DFT results

HSE06 predicts that a H interstitial defect complexed with a substitutional Mg impurity at the Ti site in anatase TiO₂ [I4₁/amd, #141] (charge 0, spin 1/2, about Cs symmetry, nucleus: Ti with 6 O at 1.84 to 2.06 Å, 2.06 Å from the atom with the most spin, the lower in isotropic coupling's size of 2 such) (remark: this charge is never the stable one) has a principal ⁴⁷Ti hyperfine value (smallest in size) of 2.98 MHz, a principal ⁴⁷Ti hyperfine value (middle in size) of 3.48 MHz, a principal ⁴⁷Ti hyperfine value (largest in size) of 3.60 MHz and a core-polarization part of the isotropic ⁴⁷Ti hyperfine coupling of -1.16 MHz.